DFT results

Within DFT (PBE), Ba$_{2}$SrZr$_{2}$SnO$_{9}$ [P3m1] (+2% biaxial strain in the (0001) plane) is found to have an atomic volume of 15 Å^3/atom.
SrPt$_{2}$As$_{2}$ [P4/nmm] (+1.5% uniaxial strain along [100], other dimensions held) was studied in DFT (PBE), where its ⟨d$_{NN}$⟩ equals 2.719 Å, its shortest As–X distance (X in the first shell) equals 2.540 Å and its d$_{max}$ from As to its first coordination shell equals 2.631 Å.